First-principles data

r2SCAN meta-GGA predicts that Ga6InP4Sb3 (space group Cm) (remark: doubtful) has an electron band mass of 0.06 mₑ.
DFT-LDA predicts that NaYSSe (space group R3m) has an electron band mass of 0.53 mₑ.